DFT results

With PBE+D3(BJ), we obtain for a neutral native Te interstitial in trigonal ordered WSe1.25Te0.75 (space group P3m1) (36-site supercell, all Δμ = 0 relative to the elemental phases) (remark: doubtful: the cells may differ in a second way, such as a distortion that only some of them made, so their differences needn't come from the stated change) a formation energy of 2.72 eV. Calculations on the (11-20) face of trigonal NiCoPd (space group P3m1) (5.3 Å slab) with DFT-PBE yield a magnetic moment of 1.00 μB per atom. Calculations on the (001) face of monoclinic Ni3Sn2Bi2 (space group C2/m) (10.5 Å slab) with vdW-DF (remark: doubtful: it includes the strain energy of another functional's geometry) yield a surface energy of 0.49 J/m². With DFT-PBEsol, we obtain for a sheet of Ti3WTe6S2 a magnetic moment of 0.07 μB per atom. With rVV10, we obtain for the (010) surface of SnGeSi (space group Cm) (4.2 Å film, hydrogen-capped) an electron affinity of 3.25 eV. Calculations on WN (space group P63mc) with DFT-PBEsol yield a lattice constant a of 2.889 Å, a lattice constant c of 6.414 Å, a density of 14.17 g/cm³, a mean distance to the nearest neighbour of 1.990 Å and a shortest distance between two atoms of 1.990 Å. As measured, WN (phase not stated) has a density of 15940 kg/m³. With DFT (LDA), we obtain for In substituting for Ag in AgAl (space group R-3m) (1 in 16) a density of states within about 0.4 eV of the Fermi level of 0.327 states/eV per atom. With revPBE+D3(BJ), we obtain for the (10-10) surface of wurtzite GaN (space group P63mc) (5.5 Å film) an ionization energy of 5.48 eV. Measurements on GaN (P63mc) find an ionisation energy of 7.5 eV (p-type; sum of electron affinity and band gap). With PBE+D3(BJ), we obtain for a sheet of trigonal Pt3SSe5 (space group P31m) (thickness of 3 layers) a mean distance to the nearest neighbour of 2.472 Å, a height between the outermost atoms of 12.40 Å and a mean spacing of the layers of 4.882 Å. Calculations on In at the Sn position in tetragonal SnSi5 (space group I-4m2) (1 of 5 replaced) with MACE-MPA-0 (machine-learned potential) yield a substitution energy of 0.32 eV. With MACE-MPA-0 (machine-learned potential), we obtain for cubic Cs2SnBr6 a formation energy of -1.43 eV per atom. With WC, we obtain for a neutral Cu vacancy defect in tetragonal BiCuSeO (space group P4/nmm) (32-site supercell, all Δμ = 0 relative to the elemental phases) (remark: doubtful: it includes the strain energy of another functional's geometry) a formation energy of 0.29 eV. Calculations on tetragonal CsKY2Cd2N4 (space group I-42m) with PW91 yield a volume of 24.1 Å³ per atom. With DFT-PBEsol, we obtain for rhombohedral ordered Zr0.2Ti0.8N (space group R-3m) a density of states within about 0.4 eV of the Fermi level of 0.385 states/eV per atom. Calculations on the (111) surface of antifluorite Li2Se (space group Fm-3m) (10.3 Å film) with DFT-PBEsol yield a surface energy of 0.33 J/m². With SCAN, we obtain for monoclinic HfVO4 (space group Pc) a magnetic moment of 0.17 μB per atom.